orthorhombic ordered Sc3Si0.5Ge0.5S2 (space group Pmmm, no. 47), 1 + 1 superlattice
functional: SevenNet-0 (machine-learned potential)
bulk modulus B0: 83 GPa